Computed values

## Hf0.5Zr0.5O2/SiO2/Si(001), Si atom (bonded to 4 Si at 2.34 to 2.35 Å; 2.7 Å from the defect's centre; 7.1 Å into the Si from the Si/SiO2 interface at the channel's lower face) at interstitial H (charge -1; 7.4 Å into the Si from the Si/SiO2 interface at the channel's lower face) in a stack
PBEsol ΔSCF on HSE06 geometries results
remark: atoms' shifts narrowly missed their lab check; one small model of the interface; the frozen core made Si's shifts 12% too large in test molecules
core-level Si 2p binding-energy shift (relative to the same atom without the defect): -0.38 eV
initial-state part of the Si 2p shift (relative to the same atom without the defect): -0.35 eV
final-state (screening) part of the Si 2p shift (relative to the same atom without the defect): -0.03 eV